Calculated properties

Formula	System	Theory	Remark	Average phonon-defect scattering rate at 1.5 THz due to force-constant changes only [ns⁻¹]	Average phonon-defect scattering rate at 2 THz due to force-constant changes only [ns⁻¹]	Average phonon-defect scattering rate at 3 THz due to force-constant changes only [ns⁻¹]	Average phonon-defect scattering rate at 4 THz due to force-constant changes only [ns⁻¹]
ZnO	Pb on the Zn site, neutral defects at 1e20 cm⁻³	PBEsol (partly with r²SCAN force constants) + T-matrix and Boltzmann transport	the same calculation in r2SCAN missed its lab check	23	130	46	35